Q: What does rev-vdW-DF2 give for adsorbed CH3CH2CH2 on Ni(111)?
A: The minimum adsorbate–surface C–Ni distance is 2.09 angstrom, the minimum adsorbate–surface H–Ni distance is 1.82 angstrom, the longest C-C bond length in the adsorbate is 1.53 angstrom and the intramolecular C–H bond length of the adsorbed species is 1.15 angstrom.

Task: estimate the rev-vdW-DF2 result for CH3C(C)CH2 adsorbed on Al/Ni-terminated NiAl(110).
Answer: minimum adsorbate–surface C–Ni distance 1.90 angstrom, minimum adsorbate–surface C–Al distance 2.07 angstrom, longest C-C bond length in the adsorbate 1.51 angstrom and longest C–H bond in the adsorbed species 1.10 angstrom

Task: estimate the rev-vdW-DF2 result for adsorbed CH2N(C)CH2 on the Ni-terminated (100) surface of δ-Ni2Si (axis convention b < a < c).
Answer: minimum adsorbate–surface C–Ni distance 1.93 angstrom, minimum adsorbate–surface C–Si distance 1.95 angstrom, longest C–N bond in the adsorbed species 1.44 angstrom and intramolecular C–H bond length of the adsorbed species 1.10 angstrom